Simulation summary

Calculations on Be$_{2}$GeSiN$_{4}$ [Pmn2$_{1}$] with HSE06 (remark: with a line 96% as strong at 717 cm⁻¹) yield a strongest Raman line above 50 cm⁻¹ in HSE06 of 784 cm⁻¹.